First-principles data

| formula | space group | case | method | result |
|---|---|---|---|---|
| ordered K0.25Cs0.75Br0.25I0.25Cl0.5 | P4/mmm, #123 | - | DFT-PBE | calculated E_gap 4.1 eV |
| F6GeK2 | P-3m1, #164 | at the lattice parameters of K2IrF6 | DFT-r2SCAN | frequency of the lowest Γ-point optical mode (negative values denote imaginary frequencies) 60.42 cm⁻¹ |